According to r²SCAN, W2GaC [Cm, No. 8] (remark: doubtful: the k-mesh, or the interpolation on it, may be too coarse) has a unit-cell edge length a of 5.219 Å, a b lattice parameter of 3.012 Å and a lattice constant c of 6.900 Å.